{"formula": "orthorhombic Si2CN4", "sg": "Aea2", "case": "carbon-site arsenic", "xc": "HSE06", "remark": "this charge state isn't settled", "distance from the As atom to its nearest neighbour, N (charge +1) [Å]": 1.64, "displacement of the As atom from the lattice site (charge +1) [Å]": 0.65, "distance from the As atom to its nearest neighbour, N (charge 0) [Å]": 1.67, "displacement of the As atom from the lattice site (charge 0) [Å]": 0.70, "distance from the As atom to its nearest neighbour, N (charge -1) [Å]": 1.71, "displacement of the As atom from the lattice site (charge -1) [Å]": 0.79}
{"formula": "monoclinic ordered In0.125Al0.875N", "sg": "Cm", "case": "nitrogen-site arsenic, chemically ordered alloy, 2a site, 4 Al neighbors, mean bond length 1.94 Å", "xc": "HSE06", "distance from the As atom to its nearest neighbour, N (charge +6) [Å]": 1.84, "displacement of the As atom from the lattice site (charge +6) [Å]": 1.44, "distance from the As atom to its nearest neighbour, N (charge +2) [Å]": 2.00, "displacement of the As atom from the lattice site (charge +2) [Å]": 0.32, "distance from the As atom to its nearest neighbour, Al (charge +1) [Å]": 2.32, "displacement of the As atom from the lattice site (charge +1) [Å]": 0.08}